DFT results

We ran DFT-HSE06 on the (001) surface of Sr2CrN3 (strontium chromium nitride) (P-1, no. 2) (18.1 Å film) and found that its ionization energy is 3.90 eV.
We ran DFT-HSE06 on Sr2TaN3 (C2/c) and found that its shortest distance between two atoms is 1.892 Å.
When the (100) surface of Co2Ni3Al2 (C2/m) (3.7 Å film) is calculated with PBEsol+SOC, the density of states within about 0.2 eV of the Fermi level is 1.416 states/eV per atom, the largest spin moment on one atom is 1.473 μB and the largest orbital moment on one atom, in size is 0.122 μB.
We ran vdW-DF2 on a neutral vacant Zn site (VZn) (site 3 of 5) in MgZn5S2Se4 (Cm, no. 8) (24-atom cell) (remark: doubtful: the moment doesn't fit the electron count, so bands are partly filled on this k-mesh) and found that its net spin moment of the cell is 1.347 μB and its largest spin moment on one atom is 0.291 μB.
When Mn on the Cr site (MnCr) in LaCr2Si2C (P4/mmm, no. 123) (1 in 8) is calculated with DFT-r2SCAN (remark: doubtful: it includes the strain energy of another functional's geometry), the substitution energy is -0.78 eV.
When Fe3Co2Ga intermetallic (C2/m, no. 12) is calculated with DFT-PBEsol (remark: doubtful: the cell and its end members may not have kept one structure), the energy of mixing from Co5Ga and Fe5Ga in the C2/m structure is -1.626 meV/atom.
We ran BLYP on WTi2IrO8 (tungsten titanium iridium oxide) (Cmm2, no. 35) and found that its energy of formation is -2.40 eV/atom.
When a BaAg2SiSe2Te2(110) slab (Fmm2, no. 42) (3.6 Å film) is calculated with DFT-HSE06, the ionization energy is 5.76 eV.
When ordered Ag2CdSi0.5Ge0.5S4 (Pm, no. 6) is calculated with rSCAN (remark: doubtful: it includes the strain energy of another functional's geometry), the energy of formation is -0.52 eV/atom.
When the (110) surface of Fe5PtPd3Ni intermetallic (P4mm, no. 99) (3.7 Å film) is calculated with DFT-HSE06, the density of states within about 0.2 eV of the Fermi level is 0.320 states/eV per atom, the spin polarisation near the Fermi level is -32.90 % and the largest spin moment on one atom is 3.598 μB.
We ran r2SCAN+D4 on an ordered Rb0.5K0.5AgTe(11-20) slab (P-3m1, no. 164) (11.8 Å film) (remark: doubtful: it includes the strain energy of another functional's geometry) and found that its surface energy is 0.40 J/m2.
When a neutral vacant P site (Va_P) in HfV2P (hafnium vanadium phosphide) (Cmcm, no. 63) (24-atom cell) is calculated with r2SCAN+SOC, the density of states within about 0.4 eV of the Fermi level is 0.672 states/eV per atom.
We ran DFT-r2SCAN on the (111) surface of NiCd3 intermetallic (Pm-3m, no. 221) (4.7 Å film) and found that its calculated band gap is 0.00 eV.
We ran MACE-MPA-0 (machine-learned potential) on an ordered AlP0.25As0.25Sb0.5(010) slab (Cm, no. 8) (8.3 Å film) and found that its surface energy is 0.55 J/m2.
We ran DFT (LDA) on a neutral vacant In site (VIn) in Ag5InSn intermetallic (P4/mmm, no. 123) (28-atom cell) (remark: doubtful) and found that its density of states within about 0.4 eV of the Fermi level is 0.365 states/eV per atom.
When P substituting for N (site 1 of 5) in Ti2Nb4CN5 (P1) (1 in 15) is calculated with SevenNet-l3i5 (machine-learned potential), the substitution energy is 1.51 eV.
When a neutral Ar interstitial defect (Ar_i) in Cr2GaSe4 (chromium gallium selenide) (Fd-3m, no. 227) (28-atom cell) is calculated with DFT-PBEsol, the density of states within about 0.4 eV of the Fermi level is 0.278 states/eV per atom, the spin polarisation near the Fermi level is 18.00 %, the net spin moment of the cell is 24.25 μB and the largest spin moment on one atom is 2.995 μB.
We ran DFT-PBEsol on a neutral vacant K site (VK) in Rb2KNiF6 (rubidium potassium nickel fluoride) (Fm-3m, no. 225) (40-atom cell) and found that its density of states within about 0.4 eV of the Fermi level is 0.241 states/eV per atom, its spin polarisation near the Fermi level is 90.39 %, its net spin moment of the cell is 3 μB and its largest spin moment on one atom is 0.613 μB.
We ran r2SCAN+rVV10 on LaBiO2Br2 (P4mm, no. 99) and found that its median energy of the optical transitions is 6.623 eV.
When Li3Zn5Ag6 (Amm2) is calculated with DFT (LDA) (remark: doubtful: it includes the strain energy of another functional's geometry), the energy of mixing from Li4Ag3 and Zn4Ag3 in the I4/mmm structure is -41.32 meV/atom.
We ran DFT-PBEsol on neutral Mg on the Sc site (MgSc) in MgSc2Hf intermetallic (P4/mmm, no. 123) (48-atom cell) and found that its density of states within about 0.4 eV of the Fermi level is 1.041 states/eV per atom.
When MnAs2F12 (P-1) is calculated with DFT-HSE06, the net moment is 0.33 μB/atom.
When a (110) slab of Ta4Nb4Mo intermetallic (about 14 Å thick (on the ordered crystal's own axes), with V for the outermost Nb) is calculated with DFT-PBEsol, the mean distance to the nearest neighbour is 2.652 Å, the height between the outermost atoms is 10.98 Å and the distance from a replaced site to the nearest atom of the rest of the film is 2.601 Å.
We ran DFT-r2SCAN on Pt7Sn3 intermetallic (C2/m, no. 12) and found that its volume is 16.9 Å³/atom.
When a neutral vacant Ge site (VGe) (site 2 of 4) in Sn7Ge4Si (P3m1, no. 156) (36-atom cell) is calculated with DFT-HSE06, the density of states within about 0.4 eV of the Fermi level is 0.184 states/eV per atom.
We ran r2SCAN+D3(BJ) on ordered Ta0.5Nb0.5Mo0.5W0.5Se4 (Pm, no. 6) and found that its mean distance from Nb to its 6 nearest neighbours is 2.583 Å and its mean distance from Ta to its 6 nearest neighbours is 2.573 Å.
When a (101) slab of BaCo2N2 (barium cobalt nitride) (about 8 Å thick (on the ordered crystal's own axes), with Zn for the outermost Co) is calculated with DFT-PBEsol, the work function is 3.50 eV.
When ordered In0.75Ga0.25As0.25P0.25Sb0.5 (Amm2, no. 38) is calculated with DFT-PBEsol, the shear modulus (Hill average) is 25.10 GPa, the Young's modulus (Hill average) is 64.82 GPa, the highest zone-centre vibration of the computed cell is 281.8 cm⁻¹, the energy of mixing from In3GaAs2Sb2 and In3GaP2Sb2 in the Amm2 structure is 10.87 meV/atom, the Poisson's ratio (Hill average) is 0.291 and the Vickers hardness (empirical estimate) is 3.791 GPa.
We ran LAK on B substituting for Si (6-fold site) in BaSi4O9 (P-6c2) (1 in 8) and found that its net spin moment of the cell is 1 μB and its largest spin moment on one atom is 0.594 μB.
When Ba2SrAg intermetallic (Pnma, no. 62) is calculated with DFT-PBEsol, the density of states within about 0.4 eV of the Fermi level is 1.161 states/eV per atom, the shear modulus (Hill average) is 6.83 GPa, the Young's modulus (Hill average) is 17.65 GPa, the Poisson's ratio (Hill average) is 0.292, the longitudinal speed of sound in a polycrystal is 2.284 km/s and the transverse speed of sound in a polycrystal is 1.238 km/s.
We ran DFT-r2SCAN on a (101) film of VMo4Si3 (about 11 Å thick (on the ordered crystal's own axes)) and found that its density of states within about 0.2 eV of the Fermi level is 0.763 states/eV per atom.
When Mn on the vanadium site (Mn_V) in VRh intermetallic (P4/mmm, no. 123) (1 in 16) is calculated with DFT-HSE06, the substitution energy is 1.76 eV.